First-principles data

## Hf solute at the fcc Rh Σ5 (001) twist grain boundary, one solute atom per 0.72 nm²
RPBE results
remark: only its sign in r2SCAN was checked against measurements
effect of solute on work of separation, per solute atom, Rice-Wang (positive = cohesion-enhancing, negative = embrittling), ground-state solute site on either fracture surface: 0.11 eV

## initially bare cubic TaN(100), then modified (N replaced by O: 2.6 per nm²), recoil ejection of O from the surface, kick along the outward normal to the O atom, which has 1 O-Ta bond to the surface and is outermost, 0.77 nm² cell at 0 K
r2SCAN+rVV10 on r2SCAN geometries results
remark: not checked against measurements
neutral O removal energy at frozen geometry: 8.72 eV

## amorphous Ga-Zn oxide (Ga:Zn = 5:1), Ga atom (bonded to 5 O; 3.47 Å from the defect) at an O vacancy with one H 2.9 Å away (charge -1; as H on metal; the missing O was bonded to 3 Ga; the metals nearest to the vacant site are Ga at 1.5 Å, Ga at 1.6 Å, Ga at 2.1 Å, Ga at 3.1 Å and Ga at 3.5 Å)
r2SCAN results
remark: not checked against measurements; a learned potential made the glass; metals trap two of the electrons; without the cell's charged background, about 0.2 eV higher per unit of positive charge; with the core hole its sign may differ
initial-state ΔBE(Ga 1s) vs. the Ga mean in the defect-free film: -0.23 eV
Ga 1s BE shift (initial state only, same atom, defective minus pristine): -0.04 eV

## the aqueous cleavage of the Si-C bond of SiF3-CH2SiH3 (a cluster model of SiC or SiCO) by NH2O⁻, 3 further explicit waters, etchant at 1 mol/L, associative path
ωB97M-V/C-PCM//B3LYP-D4 results
remark: this method missed its lab check
activation free energy at 25 °C (largest rise from the reactants or any earlier minimum, on or off the pathway): 140.4 kJ/mol
log10 of the per-bond transition state theory rate in s⁻¹ at 25 °C in 1 M etchant: -11.8

## HBr-adsorbed rutile GeO2(110) (surface density 8.4 HBr nm⁻², no preadsorbed species), 1.07 nm² cell
r2SCAN+rVV10 results
remark: a rebuilt layer, which a real surface needn't reach; from a provisional projection; sensitive to the slab's thickness
baseline mean ICOHP per surviving O–Ge back bond, prior to modification, surface O that goes on to bond 1 added H: -5.88 eV
back-bond strength as mean ICOHP after modification, intact O–Ge bonds of surface O bonded to 1 added H: -4.99 eV

## GaAs, vacancy–Te complex (VGa–TeAs), in its lowest form at each charge
DD-r2SCAN results
lowest eigenvalue of the elastic dipole tensor in charge state -2, with the Fermi level at the VBM (positive for lattice expansion): -3.2 eV
intermediate principal component of the defect elastic dipole in charge state -2, Fermi energy at the valence-band maximum, positive for a defect that expands the host: -1.4 eV
largest elastic dipole eigenvalue at charge -2, Fermi energy at the valence-band maximum (positive if the lattice expands): -1.4 eV

## dicobalt hexacarbonyl tert-butylacetylene adsorbed on fluorinated bixbyite Y2O3(111), with 3.1 bridging F per nm², coverage 0.52 per nm², intact
rev-vdW-DF2//r2SCAN+rVV10 results
remark: not checked against measurements; a bond of the surface opens
adsorption energy, negative when adsorption is favourable: -1.18 eV

## amorphous In-Ga-Zn-O (In:Ga:Zn = 2:1:1), O atom (bonded to 3 In and 1 Zn; 4.00 Å from the defect) at an O vacancy (charge 0; the missing O was bonded to 1 In and 2 Ga; nearest metals In at 1.6 Å, Ga at 1.7 Å, Ga at 2.2 Å, Zn at 3.4 Å and Zn at 3.5 Å)
HSE06 on r2SCAN geometries results
remark: such values missed their lab check; a learned potential made the glass
oxygen-17 quadrupolar coupling C_Q: -2.62 MHz